Computed values

formula	system	functional	remark	result
the reaction Al(CH3)I2* → Al(CH3)I* + I* on Mo(110)	-	harmonic transition-state theory on optB88-vdW//rev-vdW-DF2	the same calculation in rev-vdW-DF2 missed its lab check on barriers; the path may not begin at the reactant's pose	log10 of the reaction probability per incident gas molecule at 300 °C 0.0
reaction Ru(chd)(CO)3* → Ru(chd)(CO)2* + CO* on Ru(0001) precovered with 10.1 H per nm²	1.59 nm² cell, chd: 1,3-cyclohexadiene	harmonic transition-state theory on RPBE//rev-vdW-DF2	the search may have missed a lower arrangement of the layer; no saddle was found on the path; may be too fast, as any rise to the separated fragments isn't counted	common logarithm of the reaction probability per surface collision from the gas phase at 300 °C, layer blocking not included -3.6
dissociation step *RhCl(CO)$_{2}$ → *RhCl(CO) + *CO on Cl/Rh(111) with 6.0 Cl atoms per nm² already on the surface	lateral cell area: 1.01 nm²	harmonic transition-state theory on r2SCAN+rVV10//rev-vdW-DF2	the same calculation in rev-vdW-DF2 missed its lab check on clean surfaces' barriers; any barrier to entering the layer is left out; the slab's lower magnetic state isn't used; may be too fast, as any rise to the separated fragments isn't counted	common logarithm of the reaction probability per surface collision from the gas phase at 300 °C, layer blocking not included 0.0